Calculated properties

NbVCO in R3m
functional: MACE-MPA-0 (machine-learned potential)
remark: doubtful: it relaxed to a cell whose proportions differ from the given one's by over 8%
volume: 12.6 Å³ per atom

Au1 Cr1 O2 (112̄0) surface in R3̄m, 6.1 Å thick film
functional: PET-OMat-S (machine-learned potential)
surface energy: 1.21 J/m²